Computed values

r2SCAN meta-GGA gives a regular Si atom (as a self-trapping site) near the interface of SiO2 on Si(001) (model 2) (4.9 Å into the amorphous SiO2 from interface 2, at a site bonded to 4 O) (remark: one site in one model; shallow levels aren't counted) a charge state stable for all Fermi levels in the Si band gap of 0.00 e. HISS predicts that substitutional Sb on a threefold-coordinated Si site with three Si neighbors near the HfO2/Si(001) interface (0.6 Å deep in Si, interface 1, top HfO2/Si(001) interface) (remark: one site in one model; shallow levels aren't counted) has a charge state stable for all Fermi levels in the Si band gap of 0.00 e.